Computed values

Co2TiSi (Fm-3m)
functional: r2SCAN
stiffness coefficient c11: 333 GPa
stiffness coefficient c12: 161 GPa
stiffness coefficient c44: 145 GPa

C8H6BrIN2O3 (P-1)
functional: r2SCAN+rVV10
stiffness coefficient c24: 0.5 GPa
stiffness coefficient c25: 0.9 GPa
stiffness coefficient c26: -10.9 GPa
stiffness coefficient c34: -0.4 GPa
stiffness coefficient c35: 1.7 GPa
stiffness coefficient c36: -2.0 GPa

CoMn (No. 221)
functional: r2SCAN
stiffness coefficient c11: 325 GPa
stiffness coefficient c12: 146 GPa
stiffness coefficient c44: 144 GPa

ZnC8O4F4·4H2O (No. 2)
functional: r2SCAN+rVV10
stiffness coefficient c24: 0.3 GPa
stiffness coefficient c25: -4.2 GPa
stiffness coefficient c26: -0.8 GPa
stiffness coefficient c34: 0.2 GPa
stiffness coefficient c35: -30.1 GPa
stiffness coefficient c36: 11.0 GPa

InMgPtSc (No. 216)
functional: r2SCAN
stiffness coefficient c11: 114 GPa
stiffness coefficient c12: 91.7 GPa
stiffness coefficient c44: 57.0 GPa

CoIn3Y4 (No. 123)
functional: r2SCAN
stiffness coefficient c11: 96.9 GPa
stiffness coefficient c12: 44.3 GPa
stiffness coefficient c13: 53.0 GPa
stiffness coefficient c33: 91.7 GPa
stiffness coefficient c44: 51.0 GPa
stiffness coefficient c66: 46.5 GPa

Al20CaCr2 (No. 227)
functional: r2SCAN
stiffness coefficient c11: 152 GPa
stiffness coefficient c12: 55.5 GPa
stiffness coefficient c44: 59.1 GPa

CaLaPdCu (Amm2)
functional: r2SCAN
stiffness coefficient c44: 22.3 GPa
stiffness coefficient c55: 25.8 GPa
stiffness coefficient c66: 18.0 GPa

BaF5V (No. 19)
functional: r2SCAN+U
stiffness coefficient c44: 18.4 GPa
stiffness coefficient c55: 29.0 GPa
stiffness coefficient c66: 36.8 GPa

Mn3Cr3O8 (C2/m)
functional: r2SCAN+U
stiffness coefficient c46: 19.6 GPa

C14H16N2O6Zn (P-1)
functional: r2SCAN+rVV10
stiffness coefficient c24: 0.9 GPa
stiffness coefficient c25: -1.6 GPa
stiffness coefficient c26: -2.9 GPa
stiffness coefficient c34: 0.4 GPa
stiffness coefficient c35: -7.7 GPa
stiffness coefficient c36: -3.5 GPa

Cs2F6V (No. 71)
functional: r2SCAN+U
stiffness coefficient c44: 7.1 GPa
stiffness coefficient c55: 6.8 GPa
stiffness coefficient c66: 1.6 GPa

La6CO3N2 (C2/m)
functional: r2SCAN
stiffness coefficient c11: 219 GPa
stiffness coefficient c12: 76.3 GPa
stiffness coefficient c13: 76.1 GPa
stiffness coefficient c22: 218 GPa
stiffness coefficient c23: 89.7 GPa
stiffness coefficient c33: 206 GPa

AgGa3Zr2 (No. 8)
functional: r2SCAN
stiffness coefficient c46: 0.2 GPa

LaMgPtGe2 (I-4m2)
functional: r2SCAN
stiffness coefficient c11: 168 GPa
stiffness coefficient c12: 60.1 GPa
stiffness coefficient c13: 68.9 GPa
stiffness coefficient c33: 169 GPa
stiffness coefficient c44: 66.6 GPa
stiffness coefficient c66: 52.2 GPa

CaGe4LaPd2 (No. 38)
functional: r2SCAN
stiffness coefficient c44: 29.1 GPa
stiffness coefficient c55: 41.3 GPa
stiffness coefficient c66: 33.6 GPa